formula & symmetry & theory & remark & result \\
\hline
monoclinic Li₂RbCsBrCl₃ & Cm, No. 8 & r2SCAN & - & maximum zone-centre vibrational frequency of the computational cell 360.8 cm-1; mixing energy relative to CsRbLi₂Br₄ and CsRbLi₂Cl₄ in the Amm2 structure 10.00 meV/atom \\
monoclinic YFAt₂ & Cm, No. 8 & r²SCAN+D3(BJ) & - & maximum zone-centre vibrational frequency of the computational cell 274.7 cm-1 \\
triclinic InHgCuS₃ & P1, No. 1 & PBEsol & - & maximum zone-centre vibrational frequency of the computational cell 319.9 cm-1 \\
monoclinic Sn₂TeSe₄S₂ & C2, No. 5 & PBEsol+D3(BJ) & - & maximum zone-centre vibrational frequency of the computational cell 290.2 cm-1; mixing energy relative to Sn₂TeS₆ and Sn₂TeSe₆ in the P3̄1m structure 3.771 meV/atom \\
triclinic ZnBeGe₂P₂As₂ & P1, No. 1 & HSE06 & - & maximum zone-centre vibrational frequency of the computational cell 562.1 cm-1; mixing energy relative to BeGePAs and ZnGePAs in the Cc structure 12.10 meV/atom \\
monoclinic CdCu₂SiSSe₃ & Cm, No. 8 & LDA & - & maximum zone-centre vibrational frequency of the computational cell 463.7 cm-1 \\
tetragonal Cs₂O₈IBr & I4̄m2, No. 119 & SevenNet-0+D3(BJ) (machine-learned potential) & - & maximum zone-centre vibrational frequency of the computational cell 794.7 cm-1 \\
ScMnNiRh & Pmmm & SevenNet-0 (machine-learned potential) & - & maximum zone-centre vibrational frequency of the computational cell 232.0 cm-1; mixing energy relative to ScMnRh₂ and ScMnNi₂ in the P4/mmm structure -3.449 meV/atom \\
TlSrBr3 & R3c & BEEF-vdW & - & maximum zone-centre vibrational frequency of the computational cell 135.3 cm-1 \\
CdHgSn2Se2 & Pm & MACE-MPA-0 (machine-learned potential) & - & maximum zone-centre vibrational frequency of the computational cell 145.0 cm-1 \\
monoclinic SnMg₂SiO₆ & C2/m, No. 12 & r2SCAN & - & maximum zone-centre vibrational frequency of the computational cell 757.2 cm-1 \\
cubic RhPS & P2₁3, No. 198 & HSE06 & - & maximum zone-centre vibrational frequency of the computational cell 492.1 cm-1 \\
monoclinic Al₂S₃ & Cc, No. 9 & PET-OMAD-S+D3(BJ) (machine-learned potential) & - & maximum zone-centre vibrational frequency of the computational cell 506.6 cm-1 \\
monoclinic Au₄Rb₅CsI₂ & C2, No. 5 & r2SCAN & - & maximum zone-centre vibrational frequency of the computational cell 95.44 cm-1; mixing energy relative to Cs₃Au₂I and Rb₃Au₂I in the Immm structure 1.267 meV/atom \\
tetragonal ZnNiV₂Ti₂ & I4̄m2, No. 119 & SevenNet-l3i5 (machine-learned potential) & doubtful: it relaxed to a cell whose proportions differ from the given one's by over 8% & maximum zone-centre vibrational frequency of the computational cell 252.0 cm-1; mixing energy relative to Ti₄NiZn and V₄NiZn in the P4/mmm structure 8.511 meV/atom \\
monoclinic GeCSi₆ & Pm, No. 6 & PET-OMat-S (machine-learned potential) & - & maximum zone-centre vibrational frequency of the computational cell 674.5 cm-1; mixing energy relative to GeSi₃ and CSi₃ in the P2/m structure 17.95 meV/atom \\
monoclinic ZnCu₂ICl₃ & Cm, No. 8 & PBEsol & - & maximum zone-centre vibrational frequency of the computational cell 266.1 cm-1; mixing energy relative to Cu₂ZnI₄ and Cu₂ZnCl₄ in the P4̄2m structure 8.636 meV/atom \\
stannite-type FeCu₂GeSe₄ & - & r2SCAN & - & maximum zone-centre vibrational frequency of the computational cell 273.4 cm-1; maximum atom-resolved spin moment 3.352 μB \\
P2S3 & P21/c & rVV10 & - & maximum zone-centre vibrational frequency of the computational cell 479.5 cm-1 \\
orthorhombic GaCuSeTe & I2₁2₁2₁, No. 24 & HSEsol+SOC & - & maximum zone-centre vibrational frequency of the computational cell 233.8 cm-1 \\
monoclinic ZnMg₃Se₃Te & Cm, No. 8 & HSE06 & - & maximum zone-centre vibrational frequency of the computational cell 311.1 cm-1; mixing energy relative to Zn₄Se₃Te and Mg₄Se₃Te in the Cm structure 7.475 meV/atom \\
orthorhombic Ti₂Hf₂N₄SO & Amm2, No. 38 & SevenNet-0 (machine-learned potential) & - & maximum zone-centre vibrational frequency of the computational cell 769.7 cm-1 \\
KRb3Sr4Bi4 & I4mm & HSE06 & - & maximum zone-centre vibrational frequency of the computational cell 144.4 cm-1; mixing energy relative to RbSrBi and KSrBi in the P4/nmm structure 0.750 meV/atom \\
Cu3Au-type Pt₃Hf & - & MACE-MPA-0 (machine-learned potential) & - & maximum zone-centre vibrational frequency of the computational cell 172.4 cm-1 \\